Computed values

| Compound | Space group | System | Functional | Mean density of states in a window of roughly ±0.4 eV centred on EF [states/eV per atom] |
|---|---|---|---|---|
| In2Sc2Ni | Fmmm | - | TM | 0.795 |
| Ta3C2P | P6_3/mmc | keeping the Zr3C2P lattice | N12 | 0.480 |